Computed values

| formula | symmetry | case | method | remark | result |
|---|---|---|---|---|---|
| tetragonal Y₂NiAl₈ | P4/mmm, tetragonal | neutral vacancy on the Al sublattice (site 2 of 3), 33-atom cell, from the pure elements | HSE06 | doubtful: it includes the strain energy of another functional's geometry | defect formation energy 1.63 eV |
| cubic ZrRuFeSn | F4̄3m, cubic | (1 1 0)-oriented surface, 8.9 Å film | r2SCAN+rVV10 | - | work function 4.24 eV |